| Formula | Space group | Case | Method | Result |
|---|---|---|---|---|
| Ru2Si | P-62m | - | rMS-RPBEl | density of states within about 0.2 eV of the Fermi energy 0.650 states/eV per atom |
| Ta2Pd | #129 | +0.75% shear strain between [001] and [100] | rev-vdW-DF2 | density of states within about 0.2 eV of the Fermi energy 0.810 states/eV per atom |
| Sc3Sb2Se | #71 | -3.6% uniaxial strain along [100] | MGGAC | density of states within about 0.2 eV of the Fermi energy 0.345 states/eV per atom |
| InBPSb | #25 | - | revTPSS | density of states within about 0.2 eV of the Fermi energy 0.239 states/eV per atom |
| Sc3Ni2Zn | #123 | on the lattice of Sc3Pd2Zn | HISS | density of states within about 0.2 eV of the Fermi energy 0.432 states/eV per atom |
| MoNiCuAl | #216 | on the lattice of TiNiCuAl | HLE17 | density of states within about 0.2 eV of the Fermi energy 0.539 states/eV per atom; average band velocity magnitude at E_F 2.031 10⁵ m/s; spin polarization ratio near the Fermi energy 54.85 %; maximum site-projected spin moment 1.592 μ_B |
| VIr3 | #194 | - | TPSS | density of states within about 0.2 eV of the Fermi energy 0.391 states/eV per atom |
| Al4N2PSb | #6 | +1.5% uniaxial strain along [001], other dimensions held | BLYP | density of states within about 0.2 eV of the Fermi energy 0.120 states/eV per atom; E_strain 1.581 meV/atom; tension-positive uniaxial stress 2.120 GPa |
| MgLaPdAg | #160 | - | WC | density of states within about 0.2 eV of the Fermi energy 0.583 states/eV per atom; average band velocity magnitude at E_F 5.122 10⁵ m/s |
| TiHf2 | #65 | - | BEEF-vdW | density of states within about 0.2 eV of the Fermi energy 1.918 states/eV per atom |
| Mo2NiGa | F-43m | on the lattice of Fe2NiGa | DFT-PBEsol | density of states within about 0.2 eV of the Fermi energy 0.957 states/eV per atom; average band velocity magnitude at E_F 2.680 10⁵ m/s; maximum site-projected spin moment 0.000 μ_B |
| Y2Au2Ga | #65 | - | rev-vdW-DF2 | density of states within about 0.2 eV of the Fermi energy 0.624 states/eV per atom |